PtAl [P213], added Al atom, having taken the site of one Pt, which it pushed off
functional: LAK + defect scattering theory
remark: not checked against measurements; only the initial slope, as a whole at.% may add far less; may not be converged with the cell's size; a host atom left its site as it relaxed
specific residual resistivity (dilute limit): 71.1 μΩ cm per at.%

ZnF2(110), ligand transfer F* + NbCl5 → Cl* + NbFCl4, which hands Cl to a top Zn atom (originally bonded to 5 F), 1.65 nm² cell
functional: transition-state theory on r2SCAN+rVV10
remark: this method missed its lab check on barriers; a higher saddle may lie on the way; a lower path may exist; the products lie above the transition state; the saddle may be that of another motion
log10 k (k in s⁻¹) at 150 °C, starting from the adsorbed state: 4.7
log10 k (k in s⁻¹) at 250 °C, starting from the adsorbed state: 6.2
log10 k (k in s⁻¹) at 350 °C, starting from the adsorbed state: 7.3

lone Ga ad-atom on Ni(111)
functional: transition-state theory on r2SCAN+rVV10 with RPBE's prefactor
remark: this method missed its lab check on barriers; only a scale, as the barrier is under 3 kT
single-path hopping rate in the most favourable direction at 25 °C: 7.3e+10 s⁻¹
single-path hopping rate in the most favourable direction at 100 °C: 1.3e+11 s⁻¹
single-path hopping rate in the most favourable direction at 250 °C: 2.7e+11 s⁻¹
single-path hopping rate in the most favourable direction at 400 °C: 3.9e+11 s⁻¹

atomic fluorine incorporated interstitially just below the (100)-oriented Rh surface, weakest-bound F at 10.4 atoms/nm² (6/cell), most stable site at 2.15–4.3 Å depth, others still adsorbed
functional: rev-vdW-DF2
remark: this method missed its lab check on pure metals
energy relative to the F adatom: 4.70 eV

Hf in place of one Sc atom in the top plane of the Sc-terminated ScSi(010) surface, axes c < a < b
functional: r2SCAN+rVV10 on rescaled rev-vdW-DF2 geometries
remark: the same calculation in rev-vdW-DF2 missed its lab check on pure metals; run without spin, though it may be magnetic; reference state: run without spin, though it may be magnetic
impurity segregation energy, E(this site) − E(same site type 4.8 Å deep): 0.78 eV

B4C [Cm], interstitial Au
functional: r2SCAN
remark: this charge state isn't settled
nearest-neighbour Au–B distance, charge state +2: 1.98 angstrom
nearest-neighbour Au–B distance, charge state -2: 1.91 angstrom
nearest-neighbour Au–B distance, charge state -3: 1.91 angstrom

lateral Sn diffusion within the coincidence-lattice interface of Rh(111) on Ti-terminated TiN(111), surface cell ratio 16:13, misorientation 13.9°, ε1 = -0.4% and ε2 = -0.4% in TiN
functional: r2SCAN
remark: this method missed its lab check; an idealized interface
ΔE_sub of Sn relative to the most stable Sn state there: 0.00 eV

α-WB, (111)-oriented single crystal, current direction [1-10], completely diffuse boundary scattering at the surfaces
functional: r2SCAN + a Boltzmann size-effect model
remark: not checked against measurements; its bulk resistivity comes from a calculation that missed its lab check
electrical resistivity as a 5 nm thin film at 295 K: 19.9 μΩ·cm
electrical resistivity as a 10 nm thin film at 295 K: 16.6 μΩ·cm
electrical resistivity as a 20 nm thin film at 295 K: 14.8 μΩ·cm

ZrHfO4 [No. 7], Sc(Hf)–Sc(Hf) center, polar orthorhombic phase, Hf and Zr in alternate (001) planes, charge -1, spin 1/2, about C1 symmetry, nucleus: Zr with 7 O at 2.04 to 2.25 Å, 2.25 Å from the atom with the most spin
functional: PBEsol on HSE06 geometries
remark: this charge is never the stable one
⁹¹Zr quadrupole coupling constant C_Q: -27.4 MHz
spin density integrated over the atom's Voronoi cell: -0.009 electrons

clean surface of Al2O3 in the amorphous phase, surface Al atom (bonded to 5 O; 2.5 Å below the adsorbate-free surface's top heavy atom) beside reacted InMe3 (split into C2H6In (on O) and CH3 (on Al)), adsorbed at an areal density of 0.90/nm²
functional: PBEsol ΔSCF on r2SCAN+rVV10 geometries
remark: its lab check passed, but had no case like this; one small patch, and a learned potential made the glass; its calibration, in a metal, may not carry over; other products may be lower
Al 2p3/2 BE (vs. E_vac of the adsorbate-free surface, one-point calibration to experiment): 80.27 eV

silicon-rich hydrogenated amorphous silicon nitride (SiN:H) with 13% H (modelled as Si52N56H16), one He atom, at one cell's bottleneck, in a ring of 4 Si and 4 N atoms, centred 1.87 Å from the nearest atom of the undisturbed glass, closest contact He to N 2.01 Å
functional: r2SCAN+rVV10
remark: not checked against measurements; the glass is a bond-switching model
activation energy of permeability (peak of the lowest-barrier path across the glass, gas-phase reference): 2.07 eV
diffusion barrier (highest point on the lowest-barrier path through the glass, relative to the lowest-energy site): 2.12 eV
zero-point energy correction to the permeation barrier: 0.10 eV

the aqueous equilibrium [Co(H2O)6]²⁺ + C7H5O2⁻ ⇌ [Co(C7H5O2)(H2O)5]⁺ + H2O, ligand, in any protonation state: benzoate
functional: r2SCAN-D4/SMD//B3LYP-D4 with no outer waters
remark: the same calculation in ωB97M-V/SMD missed its lab check; the method's mean absolute error on like measurements is 10.1 log units
base-10 logarithm of the binding constant K at 25 °C: 7.3

OH-terminated amorphous SiO2 (4.1 OH nm⁻²), band of the C-C stretch of CH3 bonded to C (mixed with the N-C stretch of CH3 bonded to N; N-C stretch of CH2 bonded to C and N; the higher in wavenumber of 2 such; one mode per cell) at the reacting site after the step O-H* + (O)2Hf(NEtMe)2* → (O)3Hf(NEtMe)* + HNEtMe (earlier: Hf(NEtMe)4 binds at O-H and loses NEtMe as HNEtMe, then the grafted group loses NEtMe as HNEtMe to another O-H), 1.5 nm² surface cell
functional: r2SCAN+rVV10
remark: such values missed their lab check in r2SCAN+rVV10; one small patch, and a learned potential made the glass; the product may have lower forms
vibrational frequency in the harmonic approximation: 1014 1/cm

reactant complex of the gas-phase oxidative addition Rh(hfac)(CO) + N2H4 → Rh(hfac)(NH2)2(CO), singlet; hfac: hexafluoroacetylacetonate
functional: PW6B95-D3(BJ)//ωB97X-D3(BJ)
remark: not checked against measurements
enthalpy relative to the separated reactants at 298 K: -176.4 kJ/mol

an O vacancy near the interface of SiO2 on the polar faces of Al0.25Ga0.75N, 5.9 Å into the amorphous SiO2 from interface 1, the metal face, (0001), of Al0.25Ga0.75N against SiO2, total charge 0, reaction: among the atoms of Si-Si + H2, a step that breaks H-H and forms Si-H and Si-H
functional: RPBE
remark: one path at one site in one model; a more direct path may be much lower; may include a change elsewhere in the stack; not checked against measurements
energy of the transition state relative to the final state: 4.37 eV

dissociation of adsorbed CH3C(CH3)C(CH3)CH3 into adsorbed CH3C(CH2)C(CH3)CH3 and H on the Al/Ru-terminated RuAl(110) surface
functional: harmonic transition-state theory on optB88-vdW//rev-vdW-DF2
remark: the same calculation in rev-vdW-DF2 missed its lab check on barriers
log10 of the forward rate constant in s⁻¹ at 200 °C: 8.4
log10 of the forward rate constant in s⁻¹ at 300 °C: 9.1
log10 of the forward rate constant in s⁻¹ at 400 °C: 9.6
common logarithm of the rate constant of the back reaction in s⁻¹ per site, at 300 °C and unit coverages: 4.1
log10 of the reactive sticking probability at 300 °C: -0.2

hydroxylated monoclinic ZrO2(001), with 7.5 bridging OH per nm², N atom (in C6H18N3Zr; bonded to 2 C and Zr; one of 2 alike) of the adsorbed product of the step O-H* + Zr(NMe2)4 → O-Zr(NMe2)3* + HNMe2, coverage 0.93 per nm²
functional: HSE06 ΔSCF on r2SCAN+rVV10 geometries
remark: its lab check passed, but had no case like this; the product may have lower forms
N 1s BE (vs. E_vac of the adsorbate-free surface, one-point calibration to experiment): 402.41 eV

GaAs, Os(Ga) defect, total magnetic moment 0 μB for q = +1 and 1 μB for q = 0
functional: r2SCAN
remark: such values missed their lab check
emission FWHM at 0 K for electron capture in charge state +1: 0.11 eV
emission linewidth at 0 K for hole capture by the 0 charge state: 0.11 eV

AlGaSb2 [No. 115], Ti(i) defect, alloy with an ordered atomic arrangement
functional: HSE06
remark: a lower state may be missing; a further charge may be stable; this method missed its lab check
lowest stable net charge: 0.00 e

the reaction Mo(NH2)(PF3)2* → Mo(NH2)(PF3)* + PF3* on Mo/N-terminated β-Mo2N(001)
functional: harmonic transition-state theory on r2SCAN+rVV10//rev-vdW-DF2
remark: the same calculation in rev-vdW-DF2 missed its lab check on barriers; an earlier saddle may be higher; only an estimate, as no saddle converged
log10 of the forward rate constant in s⁻¹ at 200 °C: 10.5
log10 of the forward rate constant in s⁻¹ at 300 °C: 11.1
log10 of the forward rate constant in s⁻¹ at 400 °C: 11.5
common logarithm of the rate constant of the back reaction in s⁻¹ per site, at 300 °C and unit coverages: 10.5

a-InGaZnO (In:Ga:Zn = 4:2:3), O atom (of a hydroxyl; neighbours In at 2.15 Å (which has 5 O), In at 2.34 Å (6 O), In at 2.52 Å (5 O); H at 0.978 Å; 0.98 Å from the defect) at interstitial H (charge +1; as a hydroxyl; nearest metals In at 2.6 Å, In at 2.7 Å, In at 2.8 Å, In at 2.9 Å and Ga at 3.1 Å), spectral broadening 1 eV, measured ZnO peak used as the energy calibration standard
functional: r2SCAN with a full core hole
remark: not checked against measurements; a learned potential made the glass
O K-edge absorption intensity at the top of peak 1 of 2 (as a cross section): 1.15 Mb
X-ray absorption cross-section σ at the 2nd of 2 O K-edge peaks: 0.42 Mb

RuAl(110)/Pca2_1-Hf0.5Zr0.5O2(001)/RuAl(110) heterostructure under short-circuit boundary conditions, 10-cation-layer film, cation-ordered, RuAl electrodes (CsCl structure) strained to the film's lattice, monodomain, sharp interfaces, polarization referenced to the cubic fluorite phase
functional: r2SCAN+rVV10
remark: not checked against measurements
min. principal electrode strain for lattice matching to the film (tensile > 0): 1.6 %
highest eigenvalue of the in-plane strain tensor of the electrode matched to the film (tension positive): 3.4 %

the reaction HCHO* → CH2* + O* on Ir(111) precovered with 1.9 (EtCp) per nm², 1.61 nm² cell
functional: optB88-vdW//rev-vdW-DF2
remark: the same calculation in rev-vdW-DF2 missed its lab check on clean surfaces' barriers
transition-state energy relative to the adsorbed reactant: 0.95 eV

4H-SiC, Sc(Si)–As(Si) center, 4H polytype, charge +1, spin 1/2, on the hexagonal site of Si and the quasi-cubic site of Si, about Cs symmetry, nucleus: C with 3 Si at 1.86 to 1.88 Å and 1 Sc at 2.16 Å, with the most spin
functional: PBEsol on HSE06 geometries
A_iso(¹³C): 35.2 MHz
b(¹³C) (where A∥ = a + 2b): 32.8 MHz
spin density integrated over the atom's Voronoi cell: 0.350 electrons